Computed values

1. m-HfO<sub>2</sub>, Va<sub>O</sub>-La<sub>Hf</sub> associate, charge -2, spin 1/2, on the O site with 3 Hf at a mean 2.08 Å, about C1 symmetry, nucleus: O with 4 Hf at 2.15 to 2.31 Å, 3.96 Å from the atom with the most spin: PBEsol on HSE06 geometries ¹⁷O A<sub>iso</sub> -5.68 MHz, ¹⁷O dipolar hyperfine coupling T (A∥ = a<sub>iso</sub> + 2T) -1.61 MHz, ¹⁷O nuclear quadrupole coupling e²Qq/h -0.80 MHz, net unpaired spin inside the atomic Voronoi polyhedron 0.022 electrons
2. α-quartz SiO2 (P3221), interstitial Cu, charge +2, spin 1/2, about C1 symmetry, nucleus: O with 2 Si at 1.63 to 1.67 Å, 2.4 Å from the atom with the most spin: PBEsol on HSE06 geometries ¹⁷O A<sub>iso</sub> -14.0 MHz, ¹⁷O dipolar hyperfine coupling T (A∥ = a<sub>iso</sub> + 2T) -4.74 MHz, net unpaired spin inside the atomic Voronoi polyhedron 0.026 electrons
3. HfZrO4 (Pc), vacancy of Hf next to a vacancy of O, polar orthorhombic phase, Hf and Zr in alternate (001) planes, charge -3, spin 1/2, on the O site with 2 Hf and 1 Zr at a mean 2.11 Å, about C1 symmetry, nucleus: O with 2 Hf at 2.10 to 2.32 Å and 2 Zr at 2.14 to 2.25 Å, 2.25 Å from the atom with the most spin: DD-PBE0 on HSE06 geometries ¹⁷O A<sub>iso</sub> -16.1 MHz, ¹⁷O dipolar hyperfine coupling T (A∥ = a<sub>iso</sub> + 2T) -4.72 MHz, ¹⁷O nuclear quadrupole coupling e²Qq/h -1.18 MHz, net unpaired spin inside the atomic Voronoi polyhedron 0.078 electrons
4. ZnGaInO<sub>4</sub> (P2/m, no. 10), Rh<sub>Ga</sub>, Ga and Zn ordered in rows, charge +1, spin 1/2, about Cs symmetry, nucleus: O with 1 Rh at 1.86 Å and 2 Zn at 2.06 Å, 1.86 Å from the atom with the most spin: r2SCAN on HSE06 geometries (remark: in a test radical the isotropic part was over 25% off the all-electron value) ¹⁷O A<sub>iso</sub> -19.0 MHz, ¹⁷O dipolar hyperfine coupling T (A∥ = a<sub>iso</sub> + 2T) -21.7 MHz
5. α-Al2O3 (R-3c), C on Al's site next to interstitial O, charge 0, spin 1/2, about C1 symmetry, nucleus: O with 3 Al at 1.82 to 1.88 Å and 1 O at 1.84 Å, with the most spin: PBEsol on HSE06 geometries (remark: this charge is never the stable one) ¹⁷O A<sub>iso</sub> -68.0 MHz, ¹⁷O dipolar hyperfine coupling T (A∥ = a<sub>iso</sub> + 2T) -84.8 MHz, ¹⁷O nuclear quadrupole coupling e²Qq/h -5.99 MHz, net unpaired spin inside the atomic Voronoi polyhedron 0.497 electrons